Simulation summary

1. InGaZnO4 in the amorphous state, O atom (bonded to 1 In and 3 Zn; 3.44 Å from the defect) at interstitial H (charge +1; as a hydroxyl; nearest metals Zn at 2.2 Å, Zn at 2.4 Å, In at 2.5 Å, Ga at 2.7 Å and Ga at 2.8 Å): r2SCAN (remark: not checked against measurements; a learned potential made the glass; without the cell's charged background, about 0.2 eV higher per unit of positive charge; with the core hole its sign may differ) O 1s binding energy shift in the initial-state approximation, relative to the O mean in the pristine film -0.09 eV, initial-state ΔBE(O 1s) vs. the same atom without the defect -0.03 eV
2. lone hafnium adatom on suspended monolayer 1H-WSe2 with a tungsten monovacancy, where it lands from above, in a periodic sheet of 80 atoms: r2SCAN+rVV10 HOMO energy relative to the vacuum level on the atom's side -5.30 eV, energy of the lowest unoccupied state referenced to the atom-side vacuum level -5.03 eV
3. alpha-quartz SiO2 [P3221, trigonal], (As_Si–F_O) defect complex, charge -1, spin 1/2, about C1 symmetry, nucleus: O with 1 Si at 1.58 Å and 1 As at 2.04 Å, 2.04 Å from the atom with the most spin: DD-PBE0 on HSE06 geometries (remark: this charge is never the stable one; the sign means little, as η is near 1) oxygen-17 quadrupole coupling constant (QCC) 2.94 MHz
4. non-crystalline In–Ga–Zn oxide with [In]:[Ga]:[Zn] = 3:2:1, O atom (bonded to 2 In and 1 Ga; 2.65 Å from the defect) at interstitial H (charge +1; as a hydroxyl; nearest metals In at 2.4 Å, In at 2.6 Å, Ga at 2.6 Å, Ga at 2.6 Å and Zn at 2.7 Å): r2SCAN (remark: such values missed their lab check; a learned potential made the glass) oxygen-17 quadrupolar coupling C_Q 5.42 MHz, quadrupolar asymmetry 0.18
5. Al2O3 on indium-terminated (001) InP, model's 3 In atoms bonded to three O and two P in the InP in a stack: PBEsol on HSE06 geometries (remark: atoms' shifts narrowly missed their lab check; one small model of the interface) mean initial-state In 3d binding energy shift relative to the average in the InP interior -0.31 eV, lowest initial-state In 3d BE shift with respect to the average line position in the InP interior -0.59 eV, highest initial-state In 3d core-level shift with respect to the mean in the InP interior -0.13 eV
6. the transition state of the gas-phase oxygen transfer Ir(acac) + N2O → IrO(acac) + N2, singlet path; acac: acetylacetonate: ωB97X-D3(BJ) breaking nitrogen–oxygen bond distance 1.43 angstrom, MBO(N–O) for the breaking bond 0.78, length of the developing iridium–oxygen bond 1.98 angstrom, Mayer's bond order for the nascent iridium-oxygen bond 0.89
7. aqueous equilibrium [MoO2(C6H4O2)(OH)(H2O)]⁻ ⇌ [MoO3(C6H4O2)]²⁻ + H2O + H⁺, ligand, in any protonation state: catecholate: ωB97M-V/SMD//B3LYP-D4 with 12 explicit outer waters (remark: this method missed its lab check; the method's mean absolute error on like measurements is 1.6 log units) pKa (25 °C) 5.8, standard-state reaction Gibbs free energy (25 °C) 33.0 kJ/mol
8. Si in fcc Rh at the Σ = 11 symmetric tilt boundary, GB plane (113), rotation axis [1-10], most stable interstitial site, one solute atom per 0.84 nm²: r2SCAN (remark: this method missed its lab check) segregation energy ΔE_seg from a bulk Rh substitutional site (negative if bound) 0.69 eV
9. vacancy-compensated La-doped ZrO2 (monoclinic, P21/c) with 6.25% La on cation sites and 1.56% vacancies on O sites, clamped to the polar phase's (001) plane at +2% biaxial strain, in its own lowest orientation, one quasi-random Zr30La2O63 cell: r2SCAN+rVV10 density 5.816 g/cc, effective polar-mode frequency 330 cm^-1
10. 2H-MoSe2, N_Se center, with the pure elements as reservoirs: rev-vdW-DF2 with HSE06 band edges (remark: not checked against measurements) E_form (EF at midgap) 1.24 eV, q minimizing the formation energy E_f(q) at EF = Eg/2 above the VBM -1 e
11. clean Ru(0001) surface, diethyl sulfide adsorbed, 1.01 nm² cell, gas at 10 Pa: transition-state theory on rev-vdW-DF2//r2SCAN+rVV10 (remark: this method missed its lab check on desorption) log10(equilibrium coverage) of the molecularly adsorbed species at 250 °C, as a fraction of sites and with reactions neglected 0.0
12. clean Si(001)-(2×1) surface, band of the symmetric Si-H stretch of SiH2 bonded to C and Si (one mode per cell) at the reacting site after the step Si2H6(g) → Si2H5* + H* (at the two atoms of one dimer (bare Si and bare C)), 2.4 nm² cell: PBEsol (remark: not checked against measurements; the product may have lower forms) absolute IR intensity A per cell (E-field perpendicular to the surface) 7.2 km/mol
13. m-HfO2, (C_O–V_O) defect complex, charge +1, spin 1/2, on the O site with 4 Hf at a mean 2.20 Å and the O site with 3 Hf at a mean 2.08 Å, about C1 symmetry, nucleus: O with 4 Hf at 2.13 to 2.31 Å, 2.65 Å from the atom with the most spin: HSE06 (remark: this charge is never the stable one) smallest-magnitude principal value of the ¹⁷O hyperfine tensor -20.0 MHz, ¹⁷O principal hyperfine coupling constant (middle by magnitude) -20.4 MHz, ¹⁷O principal hyperfine coupling constant (largest in magnitude) -52.5 MHz, core-polarization contribution to the ¹⁷O isotropic hyperfine coupling constant 8.64 MHz
14. non-crystalline In–Ga–Zn oxide with [In]:[Ga]:[Zn] = 1:2:1, O atom (bonded to 1 In, 1 Ga and 1 Zn at 1.83 to 2.16 Å), defect-free, quenched sample 2: r2SCAN with semicore states (remark: such values missed their lab check; a learned potential made the glass) oxygen-17 quadrupolar coupling C_Q 4.48 MHz
15. the gas-phase dissociation FeBr(CO)3 → FeBr(CO)2 + CO: PBE0-D3(BJ)//ωB97X-D3(BJ) (remark: not checked against measurements; a ground state's spin is unsure) bond dissociation energy at 0 K 0.81 eV
16. H/Ni(111) (single adatom): RPBE minimum adatom–Ni distance at the TS of the lowest-barrier hop 1.63 angstrom, adatom height at the transition state of the easiest hop, relative to the clean surface's outermost atom 1.07 angstrom, Bader charge at the transition state for the most favourable hop -0.24 e, adatom spin moment magnitude (Hirshfeld) at the lowest-barrier hopping saddle point 0.00 μB
17. the reaction Ir(hfac)* → Ir* + hfac* on Ir(211), hfac: hexafluoroacetylacetonate: r2SCAN+rVV10//rev-vdW-DF2 (remark: this method puts whole depositions too far uphill) reaction energy relative to isolated adsorbed species, without coadsorbate interactions 0.10 eV
18. elementary step CH3CH2CH2* → CH3CHCH2* + H* at the Co/Si-terminated (100) surface of CoSi: r2SCAN+rVV10//rev-vdW-DF2 (remark: the same calculation in rev-vdW-DF2 missed its lab check; the slab's lower magnetic state isn't used) activation barrier relative to the adsorbed reactant 0.78 eV
19. gas-phase reaction Al(CH3CH(CH2)CH3)2I → AlH(CH3CH(CH2)CH3)I + CH3C(CH2)CH3: ωB97M-V//PBE0-D3(BJ) (remark: this method missed its lab check on main-group barriers; the saddle lies below the separated products) activation enthalpy at 298 K (one step) 108.1 kJ/mol
20. electron-impact ion-pair formation from gas-phase ReO(OH) yielding ReO⁺ and OH⁻: CCSD(T)//ωB97X-D3(BJ) (remark: not checked against measurements; some of this molecule's thresholds have a large triples correction; a ground state's spin is unsure) thermochemical reaction threshold ΔE(0 K) 11.65 eV
21. decomposition of adsorbed SiCl2N(C(CH3)(NCH(CH3)2))(CH(CH3)2) to adsorbed SiClN(C(CH3)(NCH(CH3)2))(CH(CH3)2) and an adsorbed chlorine atom on the Ni/Si-terminated (111) surface of NiSi: rev-vdW-DF2 (remark: not checked against measurements; the surface itself rearranges) reaction energy relative to isolated adsorbed species, without coadsorbate interactions -0.69 eV
22. non-crystalline In–Ga–Zn oxide with [In]:[Ga]:[Zn] = 1:3:2, Zn atom (bonded to 4 O; 2.52 Å from the defect) at interstitial H (charge -1; as H on metal; nearest metals Ga at 1.5 Å, Zn at 2.5 Å, In at 2.5 Å, Ga at 3.0 Å and Zn at 3.4 Å): LAK on r2SCAN geometries (remark: such values missed their lab check; a learned potential made the glass; usually not the lowest form at this charge) ⁶⁷Zn quadrupole coupling C_Q (eQV_zz/h) -9.6 MHz
23. gas-phase reaction Ga(MeCp)3 → Ga(MeCp)2 + MeCp: PBE0-D3(BJ) (remark: not checked against measurements) bond strength as the dissociation enthalpy at T = 298 K 235.7 kJ/mol, entropy of reaction at 298 K and 1 bar 210 J/(mol K)
24. CuAl2 [I4/mcm, tetragonal], Ni_Cu center: r2SCAN relaxation volume V_rel calculated with a supercell of 192 lattice sites -2.8 Å3, d_min(defect–Cu) 2.42 angstrom, Bader charge on the Ni point-defect atom -2.91 e
25. β-Si3N4(0001) surface with 6.0 NH2 and 6.0 NH groups per nm², etch step (*N)2(*NH)SiF + ClF3(g) → (*N)2SiF2 + *NH(ClF2) (ClF3 breaking the Si-N back bond (to *NH)), 1.50 nm² cell: RPBE//r2SCAN+rVV10 (remark: not checked against measurements) reaction energy relative to the separated reactants 3.44 eV
26. amorphous-phase ScSi, melt-quenched: PBEsol (remark: a learned potential made the glass) total DOS per atom at the Fermi energy 0.66 states/(eV atom), energy above the Cmcm crystal 0.271 eV/atom
27. otherwise unpassivated GaN(10-10) surface, reaction NH2* → NH* + H* (decomposition of an adsorbed fragment; the group's H moves to a surface N atom that is three or more bonds from its site, and its N atom bonds to a surface Ga atom that is two bonds from its site) at two bonded surface atoms (Ga-NH2 and N-H), 1.32 nm² cell: rev-vdW-DF2//r2SCAN+rVV10 (remark: not checked against measurements) ΔrE 0.24 eV
28. perovskite CaTiO3 with 1 Ga for Ti and 1 Nb for Ti in 8 formula units, lowest arrangement found, stress-free, space group P1, pseudocubic axes a ≤ b ≤ c, single domain at 0 K and fixed strain: LDA (remark: the same calculation in r2SCAN+rVV10 missed its lab check; functionals disagree on how polar it is; the cell is polar, so this may be a frozen ferroelectric's response; r2SCAN+rVV10 overestimates undoped CaTiO3's permittivity) εr along b between E = −1 and +1 MV/cm 120, induced dipole moment per unit volume along b at 1 MV/cm (dielectrically stiffer sense) 10.34 μC/cm2, energy-storage density W at E = 1 MV/cm (E ∥ b, stiffer polarity) 4.38 J/cm³, field-induced polarization at 1 MV/cm along b in the softer sense 10.81 μC/cm2, energy storage density at 1 MV/cm along b, in the softer direction 4.43 J/cm³
29. 4H-SiC, In_C center, 4H polytype, hexagonal (h) C site, charge +1, 2 unpaired electrons, no free-carrier scattering, 1e20 defects/cm³, 300 K, relaxation-time approximation: HSE06 (partly with r2SCAN force constants) + T-matrix and Boltzmann transport (remark: the same calculation in r2SCAN missed its lab check on dopants that give free carriers; the defect's scattering is probably a little low; leaves out scattering by the defect's spin or reorientation; from a small supercell, whose images affect the defect strongly) 50% accumulation frequency of the lattice thermal conductivity 2.6 THz, phonon mean free path at 50% cumulative thermal conductivity 300 nm
30. gaseous InH3(NMe3), name: trihydrido(trimethylamine)indium: CCSD(T)//ωB97X-D3(BJ) (remark: not checked against measurements; the ion is at best metastable) VDE (anion optimizes to a loose complex of fragments) 1.30 eV
31. Al on Ga's site near the interface of amorphous SiO2 on amorphous InGaZnO4 (model 2), 6.4 Å into the amorphous InGaZnO4 from interface 1: HISS (remark: one site in one model; shallow levels aren't counted) stable charge state across the a-InGaZnO4 band gap 0.00 e
32. tetragonal (P42/nmc) ZrO2 with Sc on 6.25% of the cation sites and Ta on 6.25% of the cation sites, stress-free, one quasi-random Zr28Sc2Ta2O64 cell: HSE06 on r2SCAN+rVV10 geometries (remark: the same calculation in r2SCAN+rVV10 missed its lab check) relative energy with respect to the ferroelectric Pca2_1 phase 36.4 meV per formula unit